Computed values

The (101) surface of CaTaGe (space group P4/nmm, #129) (7.2 Å film) was studied in DFT-r2SCAN, where its mean nearest-neighbour (NN) spacing equals 2.761 Å, its separation of the film's two opposite outermost atomic planes equals 6.096 Å and its shortest interatomic distance equals 2.599 Å.